a-HfO2 with an OH site density of 6.7 sites/nm², reaction SiH3Cl → SiH3* + Cl*, surface cell area 1.19 nm², p = 10 Pa; transition-state theory on ωB97M-V//r²SCAN+rVV10 (remark: r2SCAN+rVV10 missed its lab check on sticking probabilities; a lower path may exist; an adduct forms first, over the path's highest saddle; one patch of a glass that a learned potential made; other bonds change too; the product can fall back, so it assumes a further step that takes 1 s); lg(r_net / s⁻¹) per site, competing pathways excluded, T = 150 °C 4.0; lg(r_net / s⁻¹) per site, competing pathways excluded, T = 250 °C 1.3; lg(r_net / s⁻¹) per site, competing pathways excluded, T = 350 °C -1.0; lg(r_net / s⁻¹) per site, competing pathways excluded, T = 450 °C -2.5